First-principles data

Calculations on Lu2RhNi [P4/mmm, no. 123] with DFT-LDA (remark: doubtful) yield an electronic DOS in a window of about ±0.2 eV centered on the Fermi energy of 0.479 states/eV per atom.